crystal, case, functional, remark, result
"HfO2(001) (monoclinic, hydroxylated, 7.6 bridging OH/nm²)", "band of the antisymmetric C-H stretch of CH3 bonded to Si (6 modes per cell) at the reacting site after the step O-H* + SiMe3(NMe2) → O-SiMe3* + HNMe2, cell area 1.1 nm²", PBEsol, "not checked against measurements; the product may have lower forms; rough, from few k-points", "infrared intensity (per cell, summed over both in-plane directions) 20 km/mol"
second intermediate in the aqueous cleavage of the Si-C bond of SiF3-CH3 (a cluster model of a low-k organosilicate) by water, "2 further explicit waters, in pure water, associative path; at this point: adduct", ωB97M-V/SMD//B3LYP-D4, -, Si-C Wiberg bond order (bond to the leaving group) 0.78; intrinsic atomic orbital charge on the central Si 1.92 e; intrinsic atomic orbital charge on the leaving C -0.94 e; Si-O Wiberg bond order (new bond) 0.64